Within G0W0@PBEsol, Re3WC2 [P-6m2] (start: PBEsol) is found to have a lifetime of electrons at 2 eV by G0W0 from PBEsol of 11.7 fs, an inelastic mean free path of electrons at 2 eV by G0W0 from PBEsol of 7.2 nm, a lifetime of holes at 2 eV by G0W0 from PBEsol of 9.9 fs, an inelastic mean free path of holes at 2 eV by G0W0 from PBEsol of 2.9 nm and an inelastic mean free path of electrons at 5 eV by G0W0 from PBEsol of 0.9 nm. NiCoFe2 [P2/m] was studied in G0W0@PBEsol, where its lifetime of electrons at 2 eV by G0W0 from PBEsol equals 2.5 fs, its inelastic mean free path of electrons at 2 eV by G0W0 from PBEsol equals 1.5 nm, its inelastic mean free path of electrons at 5 eV by G0W0 from PBEsol equals 1.2 nm, its lifetime of holes at 2 eV by G0W0 from PBEsol equals 3.8 fs, its inelastic mean free path of holes at 2 eV by G0W0 from PBEsol equals 0.5 nm and its ratio of majority to minority electrons' paths at 2 eV by G0W0 from PBEsol equals 17.1. AlFe4Ge [C2/m] was studied in G0W0@PBEsol, where its lifetime of electrons at 2 eV by G0W0 from PBEsol equals 3.3 fs, its inelastic mean free path of electrons at 2 eV by G0W0 from PBEsol equals 1.7 nm, its inelastic mean free path of electrons at 5 eV by G0W0 from PBEsol equals 1.1 nm, its lifetime of holes at 2 eV by G0W0 from PBEsol equals 3.7 fs, its inelastic mean free path of holes at 2 eV by G0W0 from PBEsol equals 0.7 nm and its ratio of majority to minority electrons' paths at 2 eV by G0W0 from PBEsol equals 6.8. Within G0W0@PBEsol, Sc2NS [P6_3/mmc] (start: PBEsol) is found to have a lifetime of electrons at 2 eV by G0W0 from PBEsol of 4.2 fs, an inelastic mean free path of electrons at 2 eV by G0W0 from PBEsol of 1.5 nm, a lifetime of holes at 2 eV by G0W0 from PBEsol of 23.7 fs, an inelastic mean free path of holes at 2 eV by G0W0 from PBEsol of 9.8 nm and an inelastic mean free path of electrons at 5 eV by G0W0 from PBEsol of 0.3 nm. Within G0W0@PBEsol, Fe5CoB2 [Amm2] (start: PBEsol) is found to have a lifetime of electrons at 2 eV by G0W0 from PBEsol of 2.9 fs, an inelastic mean free path of electrons at 2 eV by G0W0 from PBEsol of 0.9 nm, a lifetime of holes at 2 eV by G0W0 from PBEsol of 4.4 fs, an inelastic mean free path of holes at 2 eV by G0W0 from PBEsol of 0.6 nm, an inelastic mean free path of electrons at 5 eV by G0W0 from PBEsol of 0.7 nm and a ratio of majority to minority electrons' paths at 2 eV by G0W0 from PBEsol of 10.6.